First-principles data

Calculations on InAl$_{5}$As$_{4}$Sb$_{2}$ [P3m1, No. 156] with PBEsol (remark: without LO-TO splitting) yield a highest phonon wavenumber at q = 0 (without LO–TO splitting) of 351 cm⁻¹. Calculations on sodium silver gallium chloride (NaAg$_{2}$GaCl$_{6}$) [R3, No. 146] with PBEsol yield a lowest Γ-point phonon frequency excluding acoustic modes (imaginary reported as negative) of 36.61 cm⁻¹, an average ε$_{∞}$ of 3.877 and a long-wavelength index of refraction (isotropic average) of 1.969.